BaZn(CO3)2 (space group R-3) by r²SCAN => cell volume per atom 12.4 Å^3/atom
K2ZnO2 (space group Ibam), gap: HSE06, wavelength: 589, thickness: 500 by r²SCAN with independent particles and HSE06's gap, at 589 nm => refractive index at 589 nm (for photon energies below the direct gap) 1.77, birefringence Δn at 589 nm for a photon energy below the direct gap 0.071
YRe2 (space group P63/mmc) by r²SCAN => D_calc 13.75 g/cm³, cohesive energy per atom 6.63 eV atom⁻¹, density of states at the Fermi level 0.71 per eV per atom
LiZr2Te3 (space group P63/mmc) by r²SCAN+rVV10 => cell volume per atom 24.2 Å^3/atom
Be9Te6Se2Br2 (space group Cmm2) by r²SCAN+rVV10 => ΔHf -0.63 eV atom⁻¹
Cu: the Cu(100) surface with 1 Cu and 2 Si added, structure 3c4220 by PBEsol => energy referenced to the starting point -0.10 eV
cristobalite-type boron arsenate by DD-r²SCANH with spin-orbit coupling => bandgap difference (lowest direct − fundamental, DD-r2SCANH) 0.41 eV
InAl3N4 (space group Pm) by HSE06 => theoretical Eg 3.36 eV